Calculated properties

crystal; space group; system; method; remark; electron effective mass [electron masses]; measured
C4H6I2N2Zn; #63; -; LDA; -; 0.92; -
K2O9Ti4; #12; P = 4 GPa; r2SCAN; -; 2.51; -
r-BN; -; P = 3 GPa; BEEF-vdW; -; 0.52; -
Ag5ClSe2; #12; biaxial ε∥ = +0.8%, (001) plane; HSE06; -; 0.23; -
Na3AlF6; I4/mmm; at 15 GPa; PBEsol; -; 0.59; -
HS2Sb; #12; -; LDA; -; 0.35; -
C4H7BrINSe2; #9; cell parameters taken from C4H7BrINS2; HSE06; -; 3.24; -
ScGaBr6; Fm-3m; -; MS2; -; 0.24; -
ClCoTe; #11; -; SCAN; -; 0.85; -
Cu4GeS8SiZn2; #5; under uniaxial strain of +3% in the [010] direction, other dimensions fixed; PBEsol; -; 0.17; -
brookite O2Ti; -; +5.4% [001]/[100] shear strain; mBJ; -; 1.91; unstrained O2Ti (anatase, I41/amd): electron mass = 1 m_e (approximate)
Ga2Te5; #87; +3% strain applied along the [100] axis; PBEsol; -; 0.16; -
C14H12N2O4; #2; P = 1.5 GPa; sX-LDA; doubtful: the cell's symmetry or starting geometry may have kept it from a lower structure; 2.35; -
Al2B3In3P8; #16; -; PBEsol; -; 0.36; -
Ag3PS4; #31; -1.2% strain applied along the [010] axis; r2SCAN; -; 0.24; -
Al3GaN3P; P1; -; r2SCAN; -; 0.26; -
In4P4SeZn; #160; -; r2SCAN; -; 0.09; -
CHBr3; P63; at 8 GPa; GLLB-SC; -; 0.74; -
Mg3Si2GeP6; C2; -; TASK; doubtful; 0.26; -
Pb4SSn2Te5; #156; -; r2SCAN; -; 0.17; -
Hg4Se3S; P-1; -; MVS; -; 0.42; -
F6MnTi; #2; -3% (010) biaxial strain, out-of-plane dimension fixed; PBEsol; doubtful; 3.28; -
C5H4N2O2; #11; P = 2 GPa; MS0; doubtful; 2.83; -
BiCFN2; #63; -; r2SCAN; -; 0.53; -
O6SbScZn2; #146; -; r2SCAN; -; 0.34; -
C3H8ClNO4; P21/c; at 3 GPa; r²SCAN+D3(BJ)-ATM; -; 1.35; -
InAl3SbAs3; P3m1; -1% biaxial strain in the (0001) plane; PBEsol; -; 0.08; -
Cd3Mg2Se3Te2; #160; -4.5% (10-10) biaxial strain, out-of-plane dimension fixed; r2SCAN; -; 0.14; -
FO2RbSe; #11; biaxial ε∥ = -0.8%, (001) plane; PBEsol; doubtful; 1.03; -
LiLuTe2; #166; -; r2SCAN; -; 0.39; -
4H-CSi; #186; +4.5% [1-100]/[11-20] shear strain; HSE06; -; 0.34; unstrained CSi (4H, P63mc): electron mass = 0.36 m_e (conductivity)
ClISr; #12; -; PBEsol+D3(BJ); doubtful; 0.65; -